DFT results

| Compound | Symmetry | Functional | Result |
|---|---|---|---|
| Al2Pd | #189 | r2SCAN | volumetric mass density 5.936 g cm⁻³; mean nearest-neighbor separation 2.603 angstrom; cell length a 7.216 angstrom; c 2.984 angstrom; minimum nearest-neighbour distance for Pd 2.545 angstrom |
| WCrCl2F4 | #12 | PBEsol | volumetric mass density 4.305 g cm⁻³; mean nearest-neighbor separation 2.052 angstrom; cell length a 11.05 angstrom; lattice constant b 5.592 angstrom; c 5.481 angstrom; β angle of the conventional unit cell 119.3 ° |